First-principles data

## Ta2RhC (R-3m), V substituting for Ta, 1 in 14
HSE06 results
density of states within about 0.4 eV of the Fermi energy: 0.396 states/eV per atom

## Au$_{8}$Ga$_{2}$Sb (C2/m, No. 12), (110) slab, slab thickness = 7.5 Å
HSE06 results
remark: doubtful
density of states within about 0.2 eV of the Fermi energy: 0.201 states/eV per atom